Q: What does r²SCAN give for ZrZnGa (P63/mmc)?
A: The Zr 4d projected DOS at the Fermi level (states/eV per Zr atom) is 0.79, the Zn 3d projected DOS at the Fermi level (states/eV per Zn atom) is 0.016, the Ga 4s projected DOS at the Fermi level (states/eV per Ga atom) is 0.007 and the Ga 4p projected DOS at the Fermi level (states/eV per Ga atom) is 0.12.

Task: estimate the r²SCAN result for Y₂Rh₄ZnGa₃ (No. 115).
Answer: Y 4d projected DOS at the Fermi level (states/eV per Y atom) 0.60, Rh 4d projected DOS at the Fermi level (states/eV per Rh atom) 0.34, Zn 3d projected DOS at the Fermi level (states/eV per Zn atom) 0.012, Ga 4s projected DOS at the Fermi level (states/eV per Ga atom) 0.051 and Ga 4p projected DOS at the Fermi level (states/eV per Ga atom) 0.41